ωB97M-V//ωB97X-D3(BJ) run on reaction FeBr(CO)4⁺(g) → Fe(CO)4(g) + Br⁺(g) (remark: not checked against measurements; a ground state's spin is unsure) finished: dissociation energy at 0 K = 6.49 eV
ωB97M-V//ωB97X-D3(BJ) run on gas-phase dissociation Hdmamp⁺ → (CH3)2NCH2C(CH3)2 + OH⁺, parent molecule: 1-dimethylamino-2-methyl-2-propanol (remark: not checked against measurements) finished: dissociation energy at 0 K = 9.57 eV
ωB97M-V//ωB97X-D3(BJ) run on gas-phase dissociation Hf(NMe2)2(NEtMe)⁻ → Hf(NMe2)(NEtMe)⁻ + NMe2 (remark: not checked against measurements; more diffuse functions might bind the anion more) finished: dissociation energy at 0 K = 3.85 eV
ωB97M-V//ωB97X-D3(BJ) run on gas-phase dissociation BCl3(PMe3)⁻ (in loosely held pieces) → BCl3⁻ + PMe3 (remark: not checked against measurements; the ion is at best metastable; a dipole-bound anion wouldn't show in this basis) finished: dissociation energy at 0 K = 0.26 eV
ωB97M-V//ωB97X-D3(BJ) run on gas-phase dissociation AlH3(NHMe2)⁺ → AlH2(NHMe2) + H⁺ (remark: not checked against measurements) finished: dissociation energy at 0 K = 8.61 eV
ωB97M-V//ωB97X-D3(BJ) run on the gas-phase dissociation RuH(PF3)⁺ → RuH⁺ + PF3 (remark: not checked against measurements; a ground state's spin is unsure) finished: dissociation energy at 0 K = 2.40 eV
ωB97M-V//ωB97X-D3(BJ) run on the gas-phase dissociation CH2(SiCl3)2⁺ → SiCl3CH2SiCl2⁺ (rearranged) + Cl, parent molecule: bis(trichlorosilyl)methane (remark: not checked against measurements) finished: dissociation energy at 0 K = 0.83 eV
ωB97M-V//ωB97X-D3(BJ) run on unimolecular decomposition RuH2⁻ → H⁻ + RuH in vacuum (remark: not checked against measurements) finished: dissociation energy at 0 K = 2.92 eV
ωB97M-V//ωB97X-D3(BJ) run on gas-phase dissociation AsMe2(SMe)⁺ → AsMe(SMe)⁺ + CH3 (remark: not checked against measurements) finished: dissociation energy at 0 K = 1.75 eV
ωB97M-V//ωB97X-D3(BJ) run on unimolecular decomposition Si(O)H2⁻ → O⁻ + SiH2 in vacuum (remark: not checked against measurements) finished: dissociation energy at 0 K = 5.45 eV
ωB97M-V//ωB97X-D3(BJ) run on O2CH neutral loss (SiCl3(O2CH)⁻ → SiCl3⁻, gas phase) (remark: not checked against measurements) finished: dissociation energy at 0 K = 2.83 eV
ωB97M-V//ωB97X-D3(BJ) run on dissociation of MnO(OH)2⁺ into MnO(OH) and OH⁺ in the gas phase (remark: not checked against measurements; a ground state's spin is unsure; spin-contaminated) finished: dissociation energy at 0 K = 6.11 eV
ωB97M-V//ωB97X-D3(BJ) run on anion dissociation (AlHI⁻ → AlH⁻ + I, gas phase) (remark: not checked against measurements) finished: dissociation energy at 0 K = 3.88 eV
ωB97M-V//ωB97X-D3(BJ) run on the gas-phase dissociation RuEt(CO)2⁺ → RuEt(CO) + CO⁺ (remark: not checked against measurements) finished: dissociation energy at 0 K = 8.96 eV
ωB97M-V//ωB97X-D3(BJ) run on gas-phase dissociation HfCp(OMe)2⁺ → HfCp(OMe)⁺ + OCH3 (remark: not checked against measurements) finished: dissociation energy at 0 K = 5.28 eV
ωB97M-V//ωB97X-D3(BJ) run on gas-phase dissociation AlMe2(GeH3)⁺ → AlMe(GeH3)⁺ + CH3 (remark: not checked against measurements) finished: dissociation energy at 0 K = 1.35 eV
ωB97M-V//ωB97X-D3(BJ) run on the gas-phase dissociation GaMeBr2⁺ → GaBr2⁺ + CH3 (remark: not checked against measurements) finished: dissociation energy at 0 K = 1.13 eV
ωB97M-V//ωB97X-D3(BJ) run on the gas-phase dissociation ZrF(OH)3⁺ → ZrF(OH)2⁺ + OH (remark: not checked against measurements) finished: dissociation energy at 0 K = 1.43 eV
ωB97M-V//ωB97X-D3(BJ) run on splitting of gaseous CuO⁻ into a neutral copper atom and a singly charged oxygen anion (remark: not checked against measurements; unsure, as CCSD(T) disagrees) finished: dissociation energy at 0 K = 2.76 eV
ωB97M-V//ωB97X-D3(BJ) run on gas-phase dissociation GeCl4(NHMe2)⁻ → GeCl3(NHMe2) + Cl⁻ (remark: not checked against measurements) finished: dissociation energy at 0 K = 1.61 eV
ωB97M-V//ωB97X-D3(BJ) run on gas-phase dissociation Ta(NtBu)(NMe2)⁻ → Ta(NMe2)⁻ + NtBu (remark: not checked against measurements) finished: dissociation energy at 0 K = 6.28 eV
ωB97M-V//ωB97X-D3(BJ) run on the gas-phase dissociation MgH(NH2)⁺ → Mg(NH2) + H⁺ (remark: not checked against measurements) finished: dissociation energy at 0 K = 7.98 eV
ωB97M-V//ωB97X-D3(BJ) run on gas-phase dissociation Zn(allyl)⁺ → Zn⁺ + allyl (remark: not checked against measurements) finished: dissociation energy at 0 K = 2.46 eV
ωB97M-V//ωB97X-D3(BJ) run on gas-phase dissociation c-C4H2F6⁻ (much stretched) → C4HF6⁻ (SMILES FC1(F)[CH]C(F)(F)C1(F)F) + H, parent molecule: 1,1,2,2,3,3-hexafluorocyclobutane (remark: not checked against measurements; the ion is at best metastable) finished: dissociation energy at 0 K = 0.99 eV